First-principles data

Within HSE06-D3(BJ)//r²SCAN+rVV10, the reaction Al(CF3COO)2* + F* + CF3COOH(g) → Al(CF3COO)3* + HF(g) at a top Al atom (originally bonded to 6 F) on α-AlF₃(011̄2) at its sixfold-coordinated site (1.92 nm² surface cell) (remark: not checked against measurements; a state may be metastable) is found to have an energy of reaction for ligand uptake of 1.12 eV.

Within rev-vdW-DF2//r²SCAN+rVV10, the reaction ZrH3* + F* + H2(g) → ZrH4* + HF(g) at a top Zr atom (originally bonded to 6 F; already out on the surface, 6.4 Å from its lattice site) on F-covered monoclinic ZrO₂(1̄11), 18.0 F atoms/nm² (rebuilt surface geometry, in-plane cell area 1.33 nm²) (remark: not checked against measurements; includes a rearrangement of the surface; the surface has many rebuilt forms, and lower ones may exist; the surface is metastable, as it has a lower form) is found to have an energy of reaction for ligand uptake of 2.09 eV.

Within ωB97M-V//r²SCAN+rVV10, the reaction Ga(CO)* + CO(g) → Ga(CO)2* at a top Ga atom (originally bonded to 5 F) on fivefold-coordinated site on GaF₃(011̄2) (2.01 nm² surface cell) (remark: not checked against measurements; a state may be metastable) is found to have an energy of reaction for ligand uptake of 1.65 eV.

Within HSE06-D3(BJ)//r²SCAN+rVV10, the reaction Zr(NMe2)3* + F* + HNMe2(g) → Zr(NMe2)4* + HF(g) at a top Zr atom (originally bonded to 6 F) on β-ZrF₄ (1̄11) facet (1.80 nm² surface cell) (remark: not checked against measurements; a state may be metastable) is found to have an energy of reaction for ligand uptake of 1.13 eV.

Within RPBE//r²SCAN+rVV10, the reaction Zr* + NMe3(g) → Zr(NMe3)* at a top Zr atom (originally bonded to 6 F) on β-ZrF₄ (100) facet (1.54 nm² surface cell) (remark: not checked against measurements) is found to have an energy of reaction for ligand uptake of -0.48 eV.